Calculated properties

[RPBE] O at the asymmetric 35.4° grain boundary (1 -4 1)/(-11 -4 5) (Σ27) in fcc Cu, lowest arrangement found, 4.92 solute atoms per nm² (remark: not checked against measurements; the solute changed the boundary's structure; a lower structure may exist): segregation energy from its most stable site in bulk Cu (negative if bound) (mean per solute atom) = -1.16 eV